Calculated properties

Task: estimate the PBE+D3(BJ) result for a neutral Al vacancy (4-fold site) in a sheet of H2Al2SO3 (32-atom cell).
Answer: electron affinity 5.59 eV

Task: estimate the PBE0@PBE result for CdSbSe3 (C2/m, monoclinic).
Answer: calculated smallest direct gap 2.035 eV